Simulation summary

- MgRhAs (magnesium rhodium arsenide) [P4/nmm, no. 129]: r2SCAN volume per atom 16.9 Å³ per atom
- CuF$_6$H$_2$Hg [P2$_1$/c, no. 14]: r2SCAN+U ΔE$_f$ -1.68 eV atom⁻¹
- LaZr$_2$Co$_2$ intermetallic [I4/mmm, no. 139]: r2SCAN ΔE$_f$ -0.05 eV atom⁻¹
- AuC$_2$SSc$_4$ [P$\bar{6}$m2, no. 187]: r2SCAN paramagnetic Curie–Weiss temperature 89 K
- Tl$_3$Ce$_2$YSe$_6$ (thallium cerium yttrium selenide) [C2/m, no. 12]: r2SCAN+rVV10 saturation magnetization 0.064 T
- La8Ga2Bi [C2/m]: r2SCAN optical reflectivity R at 450 nm 59 %, optical reflectivity R at 550 nm 62 %, optical reflectivity R at 633 nm 63 %, optical reflectivity R at 650 nm 64 %
- Ba20RhRu11O48 [Pm]: HSE06 calculated E$_g$^dir 0.63 eV
- PmY$_2$In$_3$Te$_6$ (promethium yttrium indium telluride) [C2/m, no. 12]: HSE06 (remark: 4f levels left out) calculated E$_g$ 0.19 eV